Simulation summary

Compound & Space group & Method & Result \\
\hline
F1 O2 V1 & P2$_{1}$/c, monoclinic & HSE06, on the structure from r2SCAN, of the electrons alone, at long wavelengths & birefringence in HSE06 0.370; refractive index in HSE06 1.917 \\
Li3Ag3PbBr8 & R-3m & r2SCAN+rVV10 & formation energy -1.04 eV per atom \\
Fe2 Pd1 & P4/nmm, tetragonal & r2SCAN & formation energy -0.09 eV per atom \\
HgNiMn2O6 & R-3 & r2SCAN+U & bulk modulus 174 GPa \\